Calculated properties

Si(100)-(2×1), with one H on each dimer atom, reaction [C4H9O3P]H* + MoCl5 → [C4H9O3P]MoCl4* + HCl at a full inhibitor layer of butylphosphonic acid (bound by BuPO3H2 + H* → PC4H10O3* + H2; 5.1 per nm²), less one molecule per cell,, 1.18 nm² cell, gas at 10 Pa by transition-state theory on optB88-vdW//r²SCAN+rVV10 (remark: not checked against measurements; from a constrained structure, not a true saddle; the true top may be higher; with estimated vibrations) => Arrhenius activation energy Ea with the adsorbed state as initial state, T = 400 °C 0.75 eV, log10 of the surface reaction rate constant relative to the adsorbed state, k in s⁻¹, T = 400 °C 7.1, log10 γ (γ = reaction probability per collision) at 400 °C -4.0
ordinary-density a-SiO₂ constructed with a bond-switching algorithm, reaction Si-O + H2O → Si-OH + H-O of one molecule with one Si-O bond, avg. over 3 typical bond sites by PBE0-D3(BJ) on r²SCAN+rVV10 geometries (remark: barely checked against measurements; the glass is a bond-switching model; probably about 0.2 eV too low, to judge by coupled cluster on molecules; at some sites the attacked bond doesn't fully break; at some sites a higher saddle may lie on the way) => relative TS energy ΔETS (w.r.t. the gas-phase reactant and guest-free glass) 1.66 eV, activation energy relative to the molecule's lowest-energy state next to the bond 2.02 eV
elementary step NH* → H* + N* on NH/Ru(0001) (5.9 NH nm⁻² preadsorbed), periodic surface cell of 1.02 square nanometres by optB88-vdW//rev-vdW-DF2 (remark: not checked against measurements) => reaction energy E_rxn, non-interacting separate adsorbates -0.06 eV
SiMe3(OEt) adsorbed on bare Co(0001), non-dissociative adsorption, θ = 0.68 nm⁻² by rev-vdW-DF2 (remark: the same calculation in r2SCAN+rVV10 missed its lab check) => adsorption energy (negative if bound) -0.71 eV
amorphous InGaZnO₄ with a low mass density of 5.53 g cm⁻³, H atom (neighbours In at 1.81 Å (which has 4 O), In at 2.08 Å (4 O); nearest O at 2.61 and 2.72 Å) at an O vacancy holding one H (charge +1; as H on metal; the missing O was bonded to 2 In and 1 Zn; nearest metals In at 1.9 Å, In at 2.0 Å, In at 3.2 Å, Zn at 3.4 Å and In at 3.4 Å) by LAK on r²SCAN geometries (remark: such values missed their lab check, which had only other elements; a learned potential made the glass; includes a lasting rearrangement of the glass) => ²H quadrupole coupling C_Q (eQV_zz/h) 0.063 MHz, EFG asymmetry parameter η 0.18
fourth transition state in the aqueous cleavage of the Si-N bond of Si(NHSiH3)3-NH2 (a cluster model of silicon nitride) by water (helped by H3PO4), 3 further explicit waters, etchant at 1 mol/L, associative path; at this point: 2 H transfers by B3LYP-D4/C-PCM => Si–N(leaving group) distance 1.978 angstrom, modulus of the imaginary frequency ωi 583 cm⁻¹
single gas-phase pair of neutral Mg and Cs atoms, positive sign corresponds to δ+ on Cs, lowest electronic state obtained by scalar-relativistic r²SCAN => dipole moment μ at an interatomic distance of 0.5 Å -0.08 D, dipole moment μ at an interatomic distance of 0.6 Å 3.54 D, dipole moment μ at an interatomic distance of 0.7 Å 3.70 D, dipole moment μ at an interatomic distance of 0.8 Å 4.70 D, dipole moment μ at an interatomic distance of 0.9 Å 4.45 D, dipole moment μ at an interatomic distance of 1 Å 5.32 D
amorphous oxide with a metal composition of In:Ga:Zn = 10:1:1, metal atom (of those within 4 Å) whose 1s level changes most at an O vacancy (charge +2) by LAK ΔSCF on r²SCAN geometries (remark: not checked against measurements; a learned potential made the glass; some sites aren't minima in HSE06; some sites include a lasting rearrangement of the glass) => 1σ scatter in ΔEB(In 3d) over 16 sites where the atom is In 0.27 eV
amorphous Zn2SiO4, reaction Zn-O + H2O → Zn-OH + H-O of one molecule with one Zn-O bond, at one 2.09 Å bond picked for a low product, with the attacked Zn bonded to 4 O, and the leaving O to 1 Si and 2 Zn at angles of 97° and 137° to the bond by r²SCAN on r²SCAN+rVV10 geometries (remark: the same calculation in r2SCAN+rVV10 missed its lab check on reaction energies; a learned potential made the glass; other bonds change too; the search is unsure in glasses with a metal; includes a settling of the glass itself) => E(product) − E(empty glass) − E(free molecule) -1.35 eV
intermediate in the aqueous cleavage of the Si-Ge bond of SiH3-GeH3 (a cluster model of SiGe) by water, 3 further explicit waters, in pure water, direct path with no adduct; at this point: with the bond broken and a new group on the center by B3LYP-D4/C-PCM => Si–Ge(leaving group) distance 4.458 angstrom, internuclear separation R(Si–O) of the new bond 1.666 angstrom, angle subtended at the central atom by the added group and the leaving group 36 °
TiAl3 (space group I4/mmm), F trapped at a vacancy of Ti, F next to 3 Al, including the vacancy's formation, F taken from HF with release of H2, removed Ti referred to the pure element by r²SCAN (remark: not checked against measurements) => solution energy without ZPE correction 2.51 eV, zero-point-corrected energy of solution ΔE_sol 2.44 eV
FSG dielectric (SiOF) with [F] = 7 at.% (Si₃₆F₈O₆₈), one HCl molecule by transition-state theory on r²SCAN on r²SCAN+rVV10 geometries (remark: not checked against measurements; the glass is a bond-switching model; uncertain by an order of magnitude or more; a real film may be far more permeable) => log10 permeability in mol/(m s Pa) at 200 °C (dilute-gas limit, median of 5 cells) -25.0, log10 permeability in mol/(m s Pa) at 400 °C (dilute-gas limit, median of 5 cells) -22.0, log10 permeability in mol/(m s Pa) at 900 °C (dilute-gas limit, median of 5 cells) -18.8
CaZnPb (space group P63/mmc), r2SCAN structure by PBEsol + Boltzmann transport with a constant mean free path (remark: not checked against measurements) => relative resistivity change in a transverse magnetic field (orbital effect, averaged over three axes, B times mean free path of 100 T nm) 4.1 %, relative resistivity change in a transverse magnetic field (orbital effect, averaged over three axes, B times mean free path of 1000 T nm) 110 %, longitudinal orbital MR (three-axis average, field × mean free path = 100 T nm) 0.80 %, longitudinal orbital MR (three-axis average, field × mean free path = 1000 T nm) 11 %
third transition state in the aqueous cleavage of the Hf-O bond of Hf(OH)3-OHf(OH)3 (a cluster model of HfO2) by acetic acid, 3 further explicit waters, etchant at 1 mol/L, a path on which the metal first binds the new group; at this point: Hf-O breaks by ωB97M-V/SMD//B3LYP-D4 => Wiberg bond order between the central Hf and the leaving O 0.11, net atomic charge of the hafnium centre from intrinsic atomic orbitals 1.77 e, leaving O atom charge (IAO) -0.69 e
bare W(110), reaction Hf(MeCp)2Me(OMe) → Hf(MeCp)2(OMe)* + Me* (Hf(MeCp)2Me(OMe) = methoxo(methyl)bis(methylcyclopentadienyl)hafnium) at a full inhibitor layer of acetylacetone (enol) (bound by Hacac → C5H7O2* + ½ H2; 2.7 per nm²), less one molecule per cell,, 1.48 nm² cell by optB88-vdW//r²SCAN+rVV10 (remark: not checked against measurements) => adsorbed-product state energy with respect to the isolated reactants -0.22 eV
clean GaN(10-10), reaction Zn(C2H5)2(g) → ZnC2H5* + C2H5* (dissociative adsorption; ZnC2H5 goes to the N atom and C2H5 to the Ga atom) at two bonded surface atoms (bare Ga and bare N), 1.32 nm² cell by r²SCAN+rVV10 (remark: this method missed its lab check on barriers; no saddle was found) => reaction barrier referenced to the starting point of the path 0.00 eV
the gas-phase dissociative electron attachment e⁻ + SiH(NH2) → Si(NH2) + H⁻ by r²SCAN-D4//ωB97X-D3(BJ) (remark: not checked against measurements) => thermochemical threshold at 0 K 2.38 eV
HfO₂ in non-crystalline form, reaction Hf-O + NH3 → Hf-NH2 + H-O of one molecule with one Hf-O bond, one typical site with d(Hf–O) = 2.2 Å, CN(attacked Hf) = 6 O, CN(leaving O) = 4 Hf, ∠Hf–O–Hf = 99°, 102° and 105° to this bond by rev-vdW-DF2 on r²SCAN+rVV10 geometries (remark: not checked against measurements; a learned potential made the glass; other bonds change too; the search is unsure in glasses with a metal) => pre-reactive complex energy relative to the separated reactants (free molecule and empty glass) -0.37 eV
single gas-phase pair of neutral V and Xe atoms, ΔE = E_pair − ΣE_atom, lowest electronic state identified by scalar-relativistic Hartree-Fock (remark: not checked against measurements) => V(r = 2.2 Å) 3.433 eV, V(r = 2.4 Å) 1.977 eV, V(r = 2.6 Å) 1.260 eV, V(r = 2.8 Å) 0.907 eV, V(r = 3 Å) 0.703 eV
gas-phase reaction GeH2(NHMe2) → GeH2 + HNMe2 by a collision-limit estimate on ωB97M(2)//PBE0-D3(BJ) (remark: not checked against measurements) => log10 of an upper bound on the high-pressure rate constant in s⁻¹ at 200 °C 4.3, log10 of an upper bound on the high-pressure rate constant in s⁻¹ at 300 °C 6.6, log10 of an upper bound on the high-pressure rate constant in s⁻¹ at 400 °C 8.2
polar orthorhombic (Pca21) Hf0.5Zr0.5O2 with La on 6.25% of the cation sites and compensating vacancies on 1.56% of the O sites, (111) film at +3% biaxial strain, one quasi-random Hf15Zr15La2O63 cell, lowest unconstrained path found for polarization reversal in 32 formula units by r²SCAN+rVV10 => VTS per cation 35.06 Å³, theoretical bandgap energy (at the transition state) 3.94 eV
gaseous WPhCl5⁻, doublet, anion of: pentachloro(phenyl)tungsten by ωB97X-D3(BJ) => lowest Hirshfeld atomic spin density among the Cl atoms -0.01, maximum Hirshfeld spin population ρs(Cl) 0.07
the gas-phase reaction Al(CH3CH(CH2)CH3)2(acac) → AlH(CH3CH(CH2)CH3)(acac) + CH3C(CH2)CH3, acac: acetylacetonate by transition-state theory on r²SCAN-D4//PBE0-D3(BJ) with Lindemann falloff (remark: the same calculation in ωB97M-V missed its lab check on main-group rates) => log10 of the rate coefficient in s⁻¹ at 300 °C with N₂ as bath gas at 100 Pa -3.5
aqueous cleavage of the Si-N bond of Si(OPO(OH)2)(OH)2-NHSiH3 (a cluster model of nitride in phosphoric acid) by water (helped by H3PO4), 3 additional explicit water molecules, 1 M etchant, associative mechanism by ωB97M-V/C-PCM//B3LYP-D4 (remark: this method missed its lab check; ωB97M-V's Si-N barriers are far below those from measured etch rates) => overall free-energy barrier ΔG‡ (25 °C, largest climb from the reactants or any earlier minimum) 23.6 kJ/mol, lg(k/s⁻¹) per bond from Eyring theory at 25 °C and c(etchant) = 1 mol/L 8.7